First-principles data

compound	case	method	remark	result
Si(001)-(2×1) with no spectator adsorbates around the reaction site	reaction AlCl2* → AlCl* + Cl* (decomposition of an adsorbed fragment; the group's Cl moves to a surface Si atom that is two bonds from its site, and its Al atom bonds to a surface Si atom that is three or more bonds from its site) at the two atoms of one dimer (Si-AlCl2 and Si-Cl), 2.36 nm² cell	transition-state theory on rev-vdW-DF2//r2SCAN+rVV10	r2SCAN+rVV10 missed its lab check on barriers; the saddle may be that of another motion; the surface rearranged as it relaxed	decadic logarithm of the kinetic constant in 1/s for an intermediate crossing the barrier at 400 °C 10.5; decadic logarithm of the kinetic constant in 1/s for an intermediate crossing the barrier at 600 °C 11.0; decadic logarithm of the kinetic constant in 1/s for an intermediate crossing the barrier at 800 °C 11.4; decadic logarithm of the kinetic constant in 1/s for an intermediate crossing the barrier at 1000 °C 11.6
α-cristobalite SiO2(101) with 4.9 single silanols per nm²	reaction O-HfCl2(OH)* + H2O → O-HfCl(OH)2* + HCl (co-reactant's ligand exchange; following O-H* + HfCl4 → O-HfCl3* + HCl and then O-HfCl3* + H2O → O-HfCl2(OH)* + HCl; the grafted Hf is bonded to one O and one OH of the surface), 1.63 nm² cell	transition-state theory on r2SCAN+rVV10	this method missed its lab check on barriers; the products lie above the transition state	log10 of the rate constant in s⁻¹ from the adsorbed state at 400 °C 7.4